{"compound": "hydroxylated SiO2(101) in the α-cristobalite phase with 4.9 single (Q³) silanol sites per nm²", "system": "tetrakis(ethylmethylamido)hafnium adsorbed, 1.63 nm² slab cell, gas phase at 10 Pa", "method": "transition-state theory on optB88-vdW//r2SCAN+rVV10", "remark": "not checked against measurements", "log10 of the fractional coverage of physisorbed or chemisorbed intact molecules in equilibrium with the gas at 250 °C, not counting reactions": -2.9}
{"compound": "aminated monoclinic HfO2(001), with 3.8 bridging NH2 and 3.8 bridging OH per nm²", "system": "MoCl5 adsorbed, 1.06 nm² cell, gas at 10 Pa", "method": "transition-state theory on r2SCAN+rVV10", "remark": "not checked against measurements; the adsorbed molecule has a nearly broken bond; the slab has a lower form", "log10 of the fractional coverage of physisorbed or chemisorbed intact molecules in equilibrium with the gas at 250 °C, not counting reactions": 0.0}